Compound; Symmetry; System; Theory; Remark; Result
Sr2PdSn3; No. 69; Li incorporated on the Pd sublattice (Li_Pd), 1/4 substitution; rSCAN; -; electronic density of states near the Fermi level (within about 0.4 eV) 0.401 states/eV per atom
MoSi2-type Cr2Al; -; In incorporated on the Al sublattice (In_Al), 1/9 substitution; HSE; doubtful: the average over energy may be far from the value at the Fermi level itself, and can even change the other way; electronic density of states near the Fermi level (within about 0.4 eV) 0.462 states/eV per atom
BaLaSi2; P21/m; Sr substituting for Ba, 1 in 8; r²SCAN; -; electronic density of states near the Fermi level (within about 0.4 eV) 0.643 states/eV per atom
Be12Nb; No. 139; -; vdW-DF3-opt2; -; electronic density of states near the Fermi level (within about 0.4 eV) 0.199 states/eV per atom
CaMg5Sc4; No. 123; La incorporated on the Sc sublattice (La_Sc) (next to 8 Mg and 6 Sc), 1/16 substitution; DFT-LDA; -; electronic density of states near the Fermi level (within about 0.4 eV) 1.108 states/eV per atom
Pt5Se8Te2; No. 164; -; r2SCAN+D3(BJ)+SOC; -; electronic density of states near the Fermi level (within about 0.4 eV) 0.285 states/eV per atom
HfZrTi4N6; P3m1; neutral Zr vacancy, 48-atom cell; GGA-PBEsol; -; electronic density of states near the Fermi level (within about 0.4 eV) 0.369 states/eV per atom
MoRu5Co; P3m1; W substituting for Mo (next to 3 Co, 6 Mo and 3 Ru), 25% W; r²SCAN; -; "electronic density of states near the Fermi level (within about 0.4 eV) 0.920 states/eV per atom; spin polarization around the Fermi energy -5.64 %; total spin moment per cell 6.055 μ_B; largest on-site spin moment 1.783 μ_B"
Pt2CuGa; P4/mmm; Au substituting for Pt, 25% Au; GGA-PBEsol; -; electronic density of states near the Fermi level (within about 0.4 eV) 0.257 states/eV per atom
MgPd2Ga; No. 194; Sn incorporated on the Ga sublattice (Sn_Ga), 1/8 substitution; optPBE-vdW; -; electronic density of states near the Fermi level (within about 0.4 eV) 0.398 states/eV per atom
orthorhombic PtSi; Pnma; Ga substituting for Si, 25% Ga; DFT-LDA; -; electronic density of states near the Fermi level (within about 0.4 eV) 0.223 states/eV per atom
Ca3PdAl3Ge2; No. 157; Ga incorporated on the Ge sublattice (Ga_Ge), 1/6 substitution; r²SCAN; -; electronic density of states near the Fermi level (within about 0.4 eV) 0.385 states/eV per atom
L10 TiRh; -; -; LDA (VWN); -; electronic density of states near the Fermi level (within about 0.4 eV) 1.183 states/eV per atom
Zr3PtPd2Al3; No. 157; Cu incorporated on the Pd sublattice (Cu_Pd), 1/6 substitution; HSE; -; electronic density of states near the Fermi level (within about 0.4 eV) 0.533 states/eV per atom
Ti4GaGe7; No. 5; neutral Ge monovacancy (V_Ge) (site 2 of 5), 48-atom host supercell; r2SCAN+SOC; -; electronic density of states near the Fermi level (within about 0.4 eV) 0.365 states/eV per atom
SrCuGe; No. 129; -; HISS; -; electronic density of states near the Fermi level (within about 0.4 eV) 0.390 states/eV per atom
Co6CuAg2Al6; No. 69; -; GGA-PBEsol; -; "electronic density of states near the Fermi level (within about 0.4 eV) 0.733 states/eV per atom; spin polarization around the Fermi energy -48.03 %; largest on-site spin moment 1.183 μ_B; mixing enthalpy with respect to I4/mmm Co2CuAl2 and I4/mmm Co2AgAl2 12.10 meV atom⁻¹"
Ir2RhNiAl4; No. 99; neutral Ir-on-Ni antisite (Ir_Ni), 32-atom host supercell; HSE; -; electronic density of states near the Fermi level (within about 0.4 eV) 0.208 states/eV per atom
Rh3Al2Pt22; No. 1; widely separated impurity pair; r²SCAN; -; electronic density of states near the Fermi level (within about 0.4 eV) 1.158 states/eV per atom
NiAs-type AlAs; -; Na incorporated on the Al sublattice (Na_Al), 1/18 substitution; r2SCAN+D3(BJ)-ATM; -; electronic density of states near the Fermi level (within about 0.4 eV) 0.298 states/eV per atom
Al2Rh2Ni3Ag; No. 115; -; mBEEF; -; "electronic density of states near the Fermi level (within about 0.4 eV) 0.658 states/eV per atom; spin polarization around the Fermi energy -45.05 %; largest on-site spin moment 0.972 μ_B"
UOS; P4/nmm; Br substituting for S, 1 in 8; r²SCAN; doubtful; "electronic density of states near the Fermi level (within about 0.4 eV) 0.563 states/eV per atom; spin polarization around the Fermi energy 98.24 %"
VNi2Al3; No. 123; neutral N interstitial (N_i), 24-atom host supercell; vdW-DF2; -; electronic density of states near the Fermi level (within about 0.4 eV) 0.531 states/eV per atom
TaTiPtAl3; No. 186; -; GGA-PBEsol; -; "electronic density of states near the Fermi level (within about 0.4 eV) 0.688 states/eV per atom; mixing enthalpy with respect to P63/mmc Ta2PtAl3 and P63/mmc Ti2PtAl3 15.25 meV atom⁻¹"